{"formula": "CdZn₄Se₂Te₃", "sg": "R3m", "case": "(112̄0) surface plane, film thickness 4.2 Å", "xc": "HSE06", "calculated band gap [eV]": 3.2}
{"formula": "Hf₂ZrTiSe₈", "sg": "P3m1", "case": "neutral vacant Se site (site 4 of 8), supercell size: 36 atoms, reference: pure elements", "xc": "BEEF-vdW", "remark": "doubtful: it includes the strain energy of another functional's geometry", "formation energy E_f [eV]": 3.4}
{"formula": "Ga3AlN2As2", "sg": "Cm", "case": "(010) surface, 5.3 Å film", "xc": "HISS+SOC", "remark": "doubtful: this k-mesh is coarse for a metal", "electron affinity [eV]": 3.9}
{"formula": "SrPdMnGe₂", "sg": "I4̄m2", "case": "(100) surface plane, film thickness 4.3 Å", "xc": "PBEsol", "average DOS within approximately ±0.2 eV of the Fermi level [states/eV per atom]": 0.622, "spin polarization near the Fermi level [%]": 5.13, "largest single-site spin moment (m_max) [μB]": 3.531}
{"formula": "FeCo₂Pt", "sg": "P4mm", "case": "(110) surface plane, film thickness 5.6 Å", "xc": "PBEsol", "E_surf [J/m²]": 2.7}
{"formula": "CuTi2Te4", "sg": "I41/amd", "case": "Ag substituting for Cu, 1 in 4", "xc": "MACE-MPA-0 (machine-learned potential)", "ΔE_sub [eV]": 0.2}
{"formula": "Tl₂ZrS₃", "sg": "P2₁/m", "case": "Ti at the Zr position, 1 out of 4", "xc": "LDA", "remark": "doubtful: it includes the strain energy of another functional's geometry", "ΔE_sub [eV]": 0.9}
{"formula": "SnSi₅Ge₆", "sg": "P2", "case": "Sb at the Ge position (next to 3 Si and 1 Sn), 1 out of 12", "xc": "LDA", "calculated width of the largest electronic gap close to EF [eV]": 0.408, "calculated energy gap between occupied and unoccupied states [eV]": 0.000}